In$_2$AlN$_2$As (Cm)
functional: revTPSS
remark: doubtful: it includes the strain energy of another functional's geometry
formation energy: -0.21 eV/atom

Na$_2$In$_2$S$_3$Te (C2)
functional: HSE06
mean electron effective mass: 0.27 m_e

Hg$_2$Cd$_2$SeTe$_3$ (P3m1)
functional: PBEsol
bulk modulus: 43 GPa

LaMn$_2$Si$_2$N (Cmmm), [100] axis strained uniaxially by +0.5%
functional: PBEsol
net magnetic moment: 0.00 μB/atom

BaMgMnO4 (I4mm)
functional: r2SCAN
remark: doubtful
hole mass (harmonic mean over directions): 1.424 m_e

NpRu$_2$Si$_2$ (I4/mmm)
functional: MACE-MPA-0 (machine-learned potential)
shear modulus (Hill average): 49.20 GPa
Young's modulus (Hill average): 132.1 GPa
elastic constant C11: 177.3 GPa
elastic constant C12: 139.6 GPa
elastic constant C13: 99.47 GPa
elastic constant C33: 226.0 GPa

SrGdF5 (P4/mmm)
functional: HSE06
largest spin moment on one atom: 6.841 μB

Ti$_2$TaSn (P4$_2$/mmc), (001) in-plane biaxial strain of +1%
functional: SevenNet-l3i5 (machine-learned potential)
energy relative to the unstrained cell: 2.573 meV/atom
mean in-plane stress, positive in tension: 2.240 GPa